With HSE06, we obtain for N on O's site next to Ti on Mg's site in MgO (Fm-3m) (charge 0, spin 1/2, about C4v symmetry, nucleus: Ti with 1 N at 1.89 Å and 5 O at 2.13 to 2.20 Å, part of the defect and with the most spin) (remark: transition-metal guests' couplings missed their lab check; the orbital term is left out, and may be large) an A$_{dip}$(⁴⁷Ti) (A∥ = A$_{iso}$ + 2A_dip) of 16.8 MHz.

With r2SCAN on HSE06 geometries, we obtain for La substituting for Hf next to Ti substituting for Hf in hafnium zirconate (Pc) (polar orthorhombic phase, Hf and Zr in alternate (001) planes, charge 0, spin 1/2, about C1 symmetry, nucleus: Ti with 7 O at 1.86 to 2.40 Å, part of the defect, 2.16 Å from the atom with the most spin) (remark: transition-metal guests' couplings missed their lab check; a lower, rearranged state exists; the orbital term is left out, and may be large; in a test radical the isotropic part was over 25% off the all-electron value) an A$_{dip}$(⁴⁷Ti) (A∥ = A$_{iso}$ + 2A_dip) of 0.18 MHz.

Calculations on Cl substituting for C next to Ti substituting for Si in 4H-carborundum (4H polytype, charge -1, spin 1, on the quasi-cubic site of C and the quasi-cubic site of Si, about Cs symmetry, nucleus: Ti with 4 C at 2.05 to 2.47 Å and 1 Cl at 2.37 Å, part of the defect and with the most spin) with HSE06 (remark: transition-metal guests' couplings missed their lab check; the orbital term is left out, and may be large) yield an A$_{dip}$(⁴⁷Ti) (A∥ = A$_{iso}$ + 2A_dip) of -4.80 MHz.

Calculations on Si substituting for Ga next to Ti substituting for Ga in monoclinic gallium sesquioxide (charge +1, spin 1/2, on the Ga site with 4 O at a mean 1.84 Å and the Ga site with 6 O at a mean 2.00 Å, about Cs symmetry, nucleus: Ti with 6 O at 1.96 to 2.14 Å, part of the defect and with the most spin) with r2SCAN on HSE06 geometries (remark: transition-metal guests' couplings missed their lab check; the orbital term is left out, and may be large; in a test radical the isotropic part was over 25% off the all-electron value) yield an A$_{dip}$(⁴⁷Ti) (A∥ = A$_{iso}$ + 2A_dip) of 15.6 MHz.

Calculations on Hf substituting for Al next to Ti substituting for Al in wurtzite aluminium nitride (charge -1, spin 3/2, about C1 symmetry, nucleus: Ti with 4 N at 2.07 to 2.18 Å, part of the defect and with the most spin) with DD-PBE0 on HSE06 geometries (remark: transition-metal guests' couplings missed their lab check; the ground state is unsure; the orbital term is left out, and may be large) yield an A$_{dip}$(⁴⁷Ti) (A∥ = A$_{iso}$ + 2A_dip) of -3.78 MHz.

Calculations on F substituting for O next to F substituting for O in rutile (titanium(IV) oxide) (charge +1, spin 1/2, about C1 symmetry, nucleus: Ti with 6 O at 1.86 to 2.03 Å, 2.87 Å from the atom with the most spin) with PBEsol on HSE06 geometries (remark: hardly checked against measurements for such a metal; this charge is never the stable one; the orbital term is left out, and may be large) yield an A$_{dip}$(⁴⁷Ti) (A∥ = A$_{iso}$ + 2A_dip) of -1.63 MHz.

Calculations on Mo substituting for Ti in tetragonal strontium titanium trioxide (charge 0, spin 1, about C4h symmetry, nucleus: Ti with 6 O at 1.93 to 2.00 Å, 3.93 Å from the atom with the most spin, mean of 4 alike) with PBEsol on HSE06 geometries (remark: hardly checked against measurements for such a metal; some of the distortion may be the host's own; the orbital term is left out, and may be large) yield an A$_{dip}$(⁴⁷Ti) (A∥ = A$_{iso}$ + 2A_dip) of 0.44 MHz.